Computed values

According to DFT-HSE06, lanthanum incorporated on the zirconium sublattice complexed with yttrium incorporated on the zirconium sublattice in monoclinic ZrO$_2$ (space group P2$_1$/c) (charge -1, spin 1/2, about C1 symmetry, nucleus: Zr with 7 O at 2.02 to 2.37 Å, 2.08 Å from the atom with the most spin) (remark: this charge is never the stable one; the isotropic part is numerically unsure by about 3 MHz; the isotropic part lacks core polarization) has an A(⁹¹Zr) principal value (smallest in magnitude) of 13.8 MHz, an intermediate-magnitude principal value of the ⁹¹Zr hyperfine tensor of 16.0 MHz and a ⁹¹Zr principal hyperfine coupling constant of largest magnitude of 17.7 MHz.